With DFT-r2SCAN, we obtain for BaAg₂GeSi (I4mm, no. 107) a ΔE_f of -0.31 eV atom⁻¹. Calculations on LaBeO(BO3) (P3) with DFT-r2SCAN yield an atomic volume of 10.8 Å3/atom. Calculations on P2TeO7 (P-1) with r2SCAN+rVV10 yield a density of 4.00 g/cm3, an energy relative to competing phases of -21 meV atom⁻¹ and an atomization energy per atom of 4.91 eV atom⁻¹. Calculations on TaSbO4 (Cc) with G₀W₀@r2SCAN (with r2SCAN's spin-orbit coupling added) yield a minimum vertical band gap from one-shot GW with spin-orbit coupling of 4.46 eV and a theoretical difference between the direct and fundamental band gaps (G0W0+SOC) of 0.13 eV. With HSE06 with spin-orbit coupling, we obtain for Sb₂Te₃ (R3m, no. 160) a HSE06 Rashba coefficient α_R at the VBM of 1.68 eV Å, an overall proportion of CBM spin polarization along one axis from HSE06 of 50 %, an offset of the smallest direct gap above the band gap from the HSE06 hybrid functional with spin-orbit interaction of 0.00 eV, an overall single-axis fraction of the VBM spin texture (HSE06) of 50 % and a ΔE_valley (VBM, HSE06) of 0.000 meV. Calculations on NaYNi₂P₂ (P6₃/mmc, no. 194) with DFT-r2SCAN yield a magnetization M of 0.00 μB per atom. With PBEsol, at 300 K with vibrations, we obtain for Li2BiSe2Br (P-3m1) a PBEsol volume at room temperature including vibrational effects of 23.34 Å3/atom. With HSE06, of the electrons alone, at long wavelengths, we obtain for Sn2TaF9 (P-3m1) an optical birefringence of 0.004 and a refraction index of 1.532.